* MoO₂(NH)Cl* → MoO₂(HCl)N* on the Mo/N-terminated β-Mo₂N(001) surface: harmonic transition-state theory on rev-vdW-DF2 (remark: this method missed its lab check on barriers; the program warned about an electronic state) log10(k1/s⁻¹), forward step, T = 200 °C -9.2, log10(k1/s⁻¹), forward step, T = 300 °C -5.1, log10(k1/s⁻¹), forward step, T = 400 °C -2.2
* amorphous HfO2 with 6.7 OH per nm², reaction O-H* + Ru(EtCp)2 → O-Ru(EtCp)* + EtCpH (Ru(EtCp)2 = bis(ethylcyclopentadienyl)ruthenium) at a full inhibitor layer of 3-hexyne (bound by hexyne + H* → C6H11*; 2.5 per nm²), 1.19 nm² cell, gas at 10 Pa: transition-state theory on optB88-vdW//r²SCAN+rVV10 (remark: not checked against measurements; from a constrained structure, not a true saddle; one patch of a glass that a learned potential made; with estimated vibrations) base-10 logarithm of the per-site net rate in s⁻¹ at 150 °C, assuming no competing reactions -21.4, base-10 logarithm of the per-site net rate in s⁻¹ at 250 °C, assuming no competing reactions -17.6, base-10 logarithm of the per-site net rate in s⁻¹ at 350 °C, assuming no competing reactions -15.1
* bare W(110) vs. a-SiO₂ (4.1 OH/nm²), initial uptake of bis(cyclopentadienyl)dimethylhafnium after the inhibitor acetic acid (100 Pa; a layer with a one-molecule gap in each cell wherever it stays), at 10 Pa precursor: transition-state theory on r²SCAN+rVV10 (no better than guessing on published processes) (remark: this method missed its lab check on sticking probabilities; first steps on ideal surfaces, not a film's selectivity; one patch of a glass that a learned potential made; the slab has a lower form; this approach missed its lab check on selectivity; uptake on SiO2 may be too low; uptake on W(110) may be too low) log10 of the W(110)/SiO₂ uptake rate ratio at 150 °C -40.2, log10 of the W(110)/SiO₂ uptake rate ratio at 250 °C -32.9
* α-cristobalite SiO₂(101) slab with a single-silanol surface coverage of 4.9 per nm², ordered monolayer of the aminosilane C15H35NSi (O-H* + R-SiMe2(NMe2) → O-SiMe2R* + HNMe2, R = undecyl), 2.45 molecules per square nanometre, with 2 in the computational cell: rev-vdW-DF2 (remark: this kind of calculation missed its lab check; such tilts were far too large) mean chain tilt from the substrate normal 61.5 °
* cobalt disilicide [Fm-3m], isolated [110] wire in vacuum, 1.01 nm in diameter,, wire stoichiometry Co₈Si₁₆, 24 atoms in the 1D unit cell: RPBE on rescaled r²SCAN geometries (remark: not checked against measurements; run without spin, though it may be magnetic) formation energy per atom relative to the parent bulk crystal at 0 K 0.506 eV/atom, energy relative to bulk, normalised to the nominal surface area (T = 0 K) 1.59 J/m^2
* reaction MoCpN* → Mo(Cp)* + N* on Mo(111): rev-vdW-DF2 Mo-N bond length in the transition state (breaking bond) 2.82 angstrom, ν_imag of the transition state (magnitude, slab frozen) 216 cm^-1, net Bader charge of the adsorbate at the transition state -1.07 e, zero-point vibrational energy correction to the forward reaction barrier -0.03 eV
* gaseous WSCl⁻, triplet, anion of: chlorosulfidotungsten: PBE0-D3(BJ)//ωB97X-D3(BJ) (remark: the singlet is spin-contaminated, so the true gap is probably about twice this; a ground state's spin is unsure) singlet energy relative to the triplet (without ZPE) 0.27 eV
* gallium monoarsenide, C incorporated on the Ga sublattice, -1 charge state, 1 × 10²⁰ defects per cm³, excluding phonon scattering by free carriers: r²SCAN + T-matrix and Boltzmann transport (remark: this method missed its lab check on dopants that give free carriers; the defect's scattering is probably a little low) average rate of phonon scattering by defects at 0.5 THz from bond-stiffness changes alone 0.13 ns⁻¹, average rate of phonon scattering by defects at 1 THz from bond-stiffness changes alone 2.9 ns⁻¹, average rate of phonon scattering by defects at 1.5 THz from bond-stiffness changes alone 26 ns⁻¹, average rate of phonon scattering by defects at 2 THz from bond-stiffness changes alone 60 ns⁻¹, average rate of phonon scattering by defects at 3 THz from bond-stiffness changes alone 22 ns⁻¹, average rate of phonon scattering by defects at 4 THz from bond-stiffness changes alone 65 ns⁻¹
* amorphous In-Ga-Zn oxide (In:Ga:Zn = 1:1:2), O atom (of a hydroxyl; neighbours Zn at 2.13 Å (which has 4 O), In at 2.17 Å (5 O), In at 2.39 Å (5 O); H at 1.018 Å; 1.02 Å from the defect) at interstitial H (charge +1; as a hydroxyl; nearest metals In at 2.5 Å, Zn at 2.5 Å, In at 2.7 Å, In at 2.7 Å and Zn at 2.7 Å), 1 eV broadening, energy scale calibrated to ZnO's measured peak: r²SCAN with half a core hole (remark: not checked against measurements; a learned potential made the glass) O K-edge XANES peak height (absolute cross section, peak 1 of 3) 0.98 Mb, O K-edge absorption cross section at the 2nd of 3 peaks 1.46 Mb, oxygen K-edge X-ray absorption cross section at peak 3 of 3 0.47 Mb
* gaseous BHEt2, name: diethylborane: ωB97M-V//ωB97X-D3(BJ) ionization energy without geometry relaxation 10.49 eV, IP_ad 9.57 eV
* Si₃₀C₁₀O₅₅H₃₀ model of organosilicate glass (SiCOH) with a methyl-to-silicon ratio of 1:3, reaction Si-O + H2 → Si-H + H-O of one molecule with one Si-O bond, single site picked for low TS energy, d(Si–O) = 1.63 Å, attacked Si coordination 4 O, leaving O coordination 2 Si, ∠Si–O–Si = 126°, results for the product: r²SCAN+rVV10 (remark: the glass is a bond-switching model) attacked-Si Bader charge 3.12 e, Bader charge on the leaving O atom -1.46 e, QTAIM charge of the molecule's attacking H atom -0.66 e, Bader charge of the transferred hydrogen 0.64 e
* β-gallia [C2/m], As incorporated on the O sublattice, O site type: 4 × Ga at mean 2.01 Å, spin polarization 0 μB at q = +5 and 1 μB at q = +4: DD-r²SCAN (remark: it has rearranged away from the named sites; the same atoms are lower as another defect; one charge is never the lowest (negative U); an unsure charge correction; from an extrapolated curve; such barriers missed their lab check, and real ones can be far lower) classical electron-capture energy barrier from the crossing of the configuration-coordinate curves, initial charge +5 0.09 eV, ΔEb for e⁻ capture (Marcus), initial charge state +5 0.03 eV